Computed values

| formula | space group | case | theory | remark | result |
|---|---|---|---|---|---|
| Mo₃Si₄ | I4/mmm, tetragonal | - | DFT (PBEsol) | - | V/N 13.6 Å³/atom |
| Ag₂HgGeTe₂S₂ | C2, monoclinic | magnesium in an interstitial position | the study of a defect (r2SCAN+rVV10, against HSE06's band edges) | - | mid-gap defect formation energy in the most favourable chemical-potential limit 1.56 eV; midgap interstitial formation energy E_form relative to the elemental phase -1.37 eV |
| Pb₄Sb₃ | R-3m, rhombohedral | - | r2SCAN+rVV10 | - | enthalpy of formation -0.03 eV per atom |
| (0001) Li₁₂Cd₆In surface | R-3, rhombohedral | - | r2SCAN meta-GGA | on (0001), O next to Li, H to Cd and Li | energy barrier for H₂O dissociation from the molecularly adsorbed state (r²SCAN) 0.27 eV; r2SCAN final-state (FS) energy of H₂O split into neighbouring adsorbates -2.49 eV; transition-state (TS) energy for H₂O splitting at the r2SCAN level -0.544 eV |
| Fe₁₃Zn₃ | Amm2, orthorhombic | - | r2SCAN meta-GGA | - | bulk modulus 154 GPa |
| (001) NbCuSi₂ surface | P4/nmm, tetragonal | - | RPBE | - | H adsorption energy (RPBE) -0.34 eV |
| NbZnAl2 | P4/mmm | - | r2SCAN meta-GGA | - | crystal density 5.76 g/cc; cohesive energy 4.11 eV per atom; DOS at EF 0.367 per eV per atom |
| ScZrPt | Pnma | - | r2SCAN meta-GGA | - | G 40.4 GPa; elastic modulus (E) 108 GPa |
| GaHf₃N₂ | P6₃/mmc, hexagonal | - | r2SCAN+rVV10 | - | V/N 14.0 Å³/atom |
| MnZr₁₅O₃₂ | P1, triclinic | - | r2SCAN meta-GGA | - | G 103 GPa; elastic modulus (E) 268 GPa |
| AgCd₂AlTe₄ | I-42m, tetragonal | - | the study of doping limits (r2SCAN, against HSE06's band edges) | - | CBM energy minus n-type Fermi-level pinning energy 0.482 eV; p-type doping limit above the VBM 0.34 eV |
| MgFeGe2O6 | C2/c | ion: Cu, by: interstitial, directions: 1 | r2SCAN+U (on a learned potential's structures, which DFT didn't relax again where its forces were small, with any size correction from that potential's own relaxations) | - | lowest energy barrier for long-range migration of interstitial Cu 0.877 eV |
| Sc₅Cd₄ | P6₃/mcm, hexagonal | - | r2SCAN meta-GGA | - | specific surface energy of the easiest face in its most favourable termination 1.08 J/m^2 |
| MnFe3O5 | Cmcm | - | r2SCAN+U+rVV10 | - | G 67 GPa; elastic modulus (E) 179 GPa |
| α-bismuth orthoniobate | - | - | r2SCAN meta-GGA | - | G 35 GPa; elastic modulus (E) 92 GPa |
| Ba2La2O5 | Pnma | (141) surface | r2SCAN meta-GGA | - | specific surface energy 0.74 J/m^2 |
| La2NiO4 | P42/ncm | (111) surface | r2SCAN meta-GGA | - | specific surface energy 1.06 J/m^2 |
| Sc16W15MoN48 | R3 | - | r2SCANh | - | enthalpy of formation -1.08 eV per atom |
| Al5Sb3Te3 | Pmm2 | - | DD-RSH-CAM with spin-orbit coupling | - | calculated band gap Eg 1.56 eV |
| Ni₆AlSi | P4/mmm, tetragonal | - | r2SCAN meta-GGA | - | bulk modulus 220 GPa |
| (10-11) Nb₃Mo₃Al₂ surface | R32, rhombohedral | - | r2SCAN meta-GGA | - | r²SCAN adsorption energy E_ads of molecularly adsorbed CH₄ -0.29 eV |
| Cd2InSb5 | C2/m | - | r2SCAN+rVV10 | - | V/N 27.9 Å³/atom |
| Er5Sc2Pd2Te2 | Imm2 | - | r2SCAN meta-GGA | - | bulk modulus 71 GPa |
| K₃GdBr₃Cl₃ | R3, rhombohedral | - | r2SCAN+rVV10 | the magnetic order is undecided | site magnetic moment (max.) 6.95 Bohr magnetons; magnetisation μ0M 0.24 T; energy gain of the FM state over the most stable alternative spin configuration 0.0 meV per magnetic atom |